Computed values

ZrSc₂MgO₆ in R3, rhombohedral
functional: MACE-MPA-0 (machine-learned potential)
C44: 73.55 GPa
Poisson's ratio ν_H in the Hill approximation: 0.289
isotropic aggregate V_P: 7.810 km/s
transverse sound velocity v_t of the polycrystalline aggregate: 4.254 km/s
Debye temperature from elastic constants: 616.0 K